DFT results

Task: estimate the r²SCAN result for Y4GeAsS2 in P2/m, no. 10.
Answer: ħω_p (intraband, unscreened) 3.88 eV, lowest-energy plasmon 16.49 eV, solar absorptance at zero transmittance 63 %, visible light transmittance of a 10 nm film 49 %, width of the photon-energy range with hyperbolic dispersion 0.00 eV and avg. Im ε_inter for λ from 800 to 2500 nm 2.9

Q: What does r²SCAN+rVV10 give for antimony sulfobromide in Pnma, no. 62?
A: The electron effective mass along the b axis is 0.26 m₀, the effective mass of electrons along the crystallographic c axis is 0.54 m₀ and the electron effective mass along a is 1.8 m₀.

Q: What does r²SCAN give for Sr2BiIrO6 in R-3, no. 148?
A: The Pugh's ductility index (B/G) is 3.38, the longitudinal acoustic velocity is 4.87 km/s, the transverse sound velocity is 2.24 km/s, the vm is 2.53 km/s, the θD is 310 K and the κL,min is 0.88 W m⁻¹ K⁻¹.

Q: What does r²SCAN give for Gd3Zn11 in Immm?
A: The NN Zn–Zn separation is 2.49 Å and the NN Gd–Zn separation is 3.03 Å.